Calculated properties

With r2SCAN+rVV10, we obtain for a single Mo adatom at a close-packed step of Au(100) (remark: this method missed its lab check on metal adatoms; probably depends on the cell's size; one such structure, met by chance) an adsorption energy relative to the gas-phase atom after incorporation into or restructuring of the surface of -4.008 eV.

With r2SCAN+rVV10, we obtain for a single Ir adatom on Mg(0001) (remark: this method missed its lab check on metal adatoms; one such structure, met by chance) an adsorption energy relative to the gas-phase atom after incorporation into or restructuring of the surface of -7.833 eV.

Calculations on a single Co adatom on the Ru_0.75Pb_0.25 top layer of Ru(0001) with PBEsol (remark: the same calculation in r2SCAN+rVV10 missed its lab check on metal adatoms; a lower site may have been missed; the added element's arrangement is assumed; one such structure, met by chance) yield an adsorption energy relative to the gas-phase atom after incorporation into or restructuring of the surface of -6.484 eV.